Within r2SCAN+rVV10, perovskite-phase SrTiO₃ with Ba occupying 1 of the Sr sites in 8 formula units (stress-free, space group R3m, pseudocubic axes a ≤ b ≤ c) (remark: not checked against measurements; functionals disagree on how polar it is; the cell is polar, so this may be a frozen ferroelectric's response; omits the quantum motion that keeps real SrTiO3 non-polar; includes local shifts around the defects) is found to have an ionic polarization from formal charges of 11.5 μC/cm².

Within PBEsol ΔSCF on r2SCAN geometries, a Hf atom (bonded to 6 O at 1.98 to 2.40 Å; 3.4 Å into the monoclinic HfO2(010) from the electrode's outer plane) in a stack of O-enriched TiN(001)/monoclinic HfO₂(010)/TiN(001) heterostructure (O excess of 3.7 nm⁻²) (remark: atoms' shifts narrowly missed their lab check; one small model of the interface; the oxide's binding energies are probably too high) is found to have a difference of the Hf 4f binding energy from that of gaseous HfF4 (the solid's counted from the Fermi level, and the gas's from the vacuum level) of -8.73 eV.

Within r2SCAN on r2SCAN+rVV10 geometries, an O atom (in CO; bonded to C) of reacted CO (inserted into a surface Si-O bond) on dried non-crystalline SiO₂ with strained, surface-exposed Si and free OH at an areal density of 1.4 nm⁻² (coverage 0.69 per nm²) (remark: one small patch, and a learned potential made the glass; the surface is metastable, as it has a lower form; other products may be lower) is found to have a Bader charge of O (ground state) of -1.15 e, a Bader charge of O (with the core hole, counting its charge) of -0.65 e and an adsorbate's gain of Bader electrons with the core hole (which overstates the charge transfer) of 0.40.

dissociative attachment (e + LiH → Li⁻ + H, gas phase) was studied in r2SCAN-D4//ωB97X-D3(BJ) (remark: not checked against measurements), where its thermochemical threshold energy at 0 K equals 1.84 eV.

gaseous LaCl2I (name: dichloroiodolanthanum) was studied in ωB97X-D3(BJ), where its La-Cl distance (center to ligand) equals 2.590 Å, its La-I distance equals 2.918 Å, its Cl-La-Cl angle equals 119 degrees, its smallest Cl-La-I angle equals 119 degrees and its largest Cl-La-I angle equals 120 degrees.

Y- and Ta-codoped o-Hf₀.₅Zr₀.₅O₂ (Pca2₁), Y at 12.5% and Ta at 12.5% of the cation sublattice (stress-free, one quasi-random Hf12Zr12Y4Ta4O64 cell, uniform polarization reversal with oxygen crossing the cation planes, through Pbcm) was studied in r2SCAN+rVV10 (remark: this method missed its lab check; real films switch at far lower fields), where its intrinsic coercive field from the path's steepest slope (forward) equals 15.4 MV/cm and its intrinsic coercive field from the path's steepest slope (backward) equals 16.0 MV/cm.

An O atom (bonded to 2 In and 2 Zn at 1.89 to 2.21 Å) in amorphous InGaZnO4 (defect-free, quenched sample 3) was studied in LAK on r2SCAN geometries (remark: such values missed their lab check; a learned potential made the glass), where its quadrupole coupling C_Q of ¹⁷O equals 2.24 MHz.

A H interstitial in bixbyite diindium trioxide (space group No. 206) (in the lowest form on its migration path) was studied in PBEsol (remark: not checked against measurements), where its relaxation volume (charge +1, Fermi level at the valence band top) equals 3.8 Å³ and its relaxation volume (charge +1, Fermi level at the conduction band bottom) equals 9.1 Å³.

an isolated pair of neutral Al and Y atoms (lowest electronic state found, relative to the separate atoms) was studied in scalar-relativistic MP2 (remark: not checked against measurements), where its interaction energy (1.2 Å apart) equals 49.73 eV, its interaction energy (1.3 Å apart) equals 33.26 eV, its interaction energy (1.4 Å apart) equals 22.33 eV, its interaction energy (1.5 Å apart) equals 15.10 eV, its interaction energy (1.6 Å apart) equals 10.29 eV and its interaction energy (1.8 Å apart) equals 4.777 eV.

Within LDA, polar orthorhombic (Pca2_1) Hf₀.₅Zr₀.₅O₂, Al on 6.25% of cation sites, Ga on 6.25% of cation sites, compensating O vacancies on 3.12% of O sites (stress-free, one quasi-random Hf14Zr14Al2Ga2O62 cell) (remark: not checked against measurements) is found to have a Hill bulk modulus of 201 GPa and a Hill shear modulus of 80 GPa.

Within PBEsol ΔSCF on r2SCAN+rVV10 geometries, a C atom (in CO; bonded to O, and to 3 W of the surface) of the adsorbed product of the step W(CO)6 → W(CO)5* + CO* on bare W(110) (coverage 0.88 per nm²) (remark: its lab check passed, but had no case like this; the product may have lower forms) is found to have a core-level C 1s binding energy (from the Fermi level, calibrated to one measured line) of 284.84 eV.

Zr on Si's site paired with one Si vacancy in ZrSi2 (space group Cmcm) was studied in RPBE (remark: not checked against measurements), where its binding energy (positive if they attract) (Si vacancy and Zr on Si's site) equals 0.85 eV.

rutile-phase TiO₂ ((001) film at -0.5% biaxial strain, space group P42/mnm, the ideal rutile cell's axes a ≤ b, single domain at 0 K and fixed strain) was studied in r2SCAN+rVV10 with PBEsol's Born charges and ε∞ (remark: this method missed its lab check; functionals disagree over twofold along one direction; undoped rutile TiO2 comes out much too soft), where its mean static permittivity equals 271, its static permittivity normal to the film equals 368, its static permittivity along a equals 223, its static permittivity along b equals 223 and its static permittivity along c equals 368.

Within transition-state theory on r2SCAN+rVV10 (no better than guessing on published processes), the initial uptake of MoCl5 after the inhibitor acetylacetone (enol) (100 Pa; a full layer wherever it stays) on clean TiN(100) vs. a-SiO₂ with 4.1 OH/nm² (precursor at 10 Pa) (remark: this method missed its lab check on sticking probabilities; first steps on ideal surfaces, not a film's selectivity; one patch of a glass that a learned potential made; the slab has a lower form; this approach missed its lab check on selectivity; uptake on SiO2 may be too low; uptake on TiN(100) may be too high) is found to have a log10 of the uptake rate on TiN(100) over that on SiO2 (250 °C) of 1.0 and a log10 of the uptake rate on TiN(100) over that on SiO2 (400 °C) of 1.8.

the reaction cyclo[C(C)CCC(CC)CHCH]* → cyclo[C(C)CCC(C)CHCH]* + C* on Ru(10-15) was studied in RPBE//rev-vdW-DF2, where its activation barrier from the adsorbed reactant equals 1.54 eV.

Within PBEsol, cubic iridium (space group No. 225) (in shear on (111) along [-1-12], other stresses relaxed) (remark: past the first instability in r2SCAN) is found to have a true shear stress (at 17.5% shear strain) of 30.7 GPa, a true shear stress (at 19.3% shear strain) of 30.8 GPa, a true shear stress (at 21% shear strain) of 30.7 GPa, a true shear stress (at 22.8% shear strain) of 30.2 GPa and a true shear stress (at 24.5% shear strain) of 29.2 GPa.